DFT results

- gas-phase reaction [TaBr5]2 → 2 TaBr5: a collision-limit estimate on PBE0-D3(BJ) (remark: not checked against measurements; at the collision or kT/h limit) upper-bound log10 k(p→∞) at 200 °C, with k in s⁻¹ 13.0, upper-bound log10 k(p→∞) at 300 °C, with k in s⁻¹ 13.1
- gas-phase reaction Zn(acac)2(py) → Zn(acac)2 + pyridine, acac: acetylacetonato, py: pyridine: a collision-limit estimate on ωB97M-V//PBE0-D3(BJ) (remark: not checked against measurements) upper-bound log10 k(p→∞) at 200 °C, with k in s⁻¹ 13.0
- gas-phase reaction CoCp(CO)(PH3) → CoCp(PH3) + CO: a collision-limit estimate on ωB97M-V//PBE0-D3(BJ) (remark: not checked against measurements; unsure, as CCSD(T) disagrees) upper-bound log10 k(p→∞) at 200 °C, with k in s⁻¹ 7.4, upper-bound log10 k(p→∞) at 300 °C, with k in s⁻¹ 9.4, upper-bound log10 k(p→∞) at 400 °C, with k in s⁻¹ 10.7
- gas-phase reaction MgCl(OtBu) → MgCl + OtBu: a collision-limit estimate on ωB97M-V//PBE0-D3(BJ) (remark: not checked against measurements) upper-bound log10 k(p→∞) at 200 °C, with k in s⁻¹ -25.9, upper-bound log10 k(p→∞) at 300 °C, with k in s⁻¹ -18.1, upper-bound log10 k(p→∞) at 400 °C, with k in s⁻¹ -12.7
- gas-phase reaction [ZnCl(NH2)]2 → 2 ZnCl(NH2): a collision-limit estimate on PBE0-D3(BJ) (remark: not checked against measurements) upper-bound log10 k(p→∞) at 200 °C, with k in s⁻¹ 1.2, upper-bound log10 k(p→∞) at 300 °C, with k in s⁻¹ 4.4, upper-bound log10 k(p→∞) at 400 °C, with k in s⁻¹ 6.6
- gas-phase reaction CrO2Br2 → CrO2Br + Br: a collision-limit estimate on ωB97M-V//PBE0-D3(BJ) (remark: not checked against measurements; unsure, as CCSD(T) disagrees) upper-bound log10 k(p→∞) at 200 °C, with k in s⁻¹ -4.7, upper-bound log10 k(p→∞) at 300 °C, with k in s⁻¹ -0.9, upper-bound log10 k(p→∞) at 400 °C, with k in s⁻¹ 1.8
- the gas-phase reaction ZnEt2(NMe3) → ZnEt2 + NMe3: a collision-limit estimate on PBE0-D3(BJ) (remark: not checked against measurements; at the collision or kT/h limit) upper-bound log10 k(p→∞) at 200 °C, with k in s⁻¹ 13.0
- gas-phase reaction BiH2(NMe2) → BiH2 + NMe2: a collision-limit estimate on ωB97M(2)//PBE0-D3(BJ) (remark: not checked against measurements) upper-bound log10 k(p→∞) at 200 °C, with k in s⁻¹ -0.5, upper-bound log10 k(p→∞) at 300 °C, with k in s⁻¹ 2.8, upper-bound log10 k(p→∞) at 400 °C, with k in s⁻¹ 5.0